Computed values

KZn2(BO3)Cl2 (space group R32), V(O) defect
functional: r2SCAN with HSE06 band edges
remark: further charges may be stable
zero-phonon line energy E_ZPL for capture of an electron by the defect with charge +2: 3.00 eV
relaxation energy for electron capture in charge state +2: 1.76 eV
mean phonon energy ħω for electron capture at q = +2: 27 meV
lower limit of the Huang-Rhys parameter for electron capture at q = +2: 65.9
classical electron capture barrier for charge state +2: 0.22 eV
peak emission energy Eem for electron capture at charge +2 (if radiative): 1.24 eV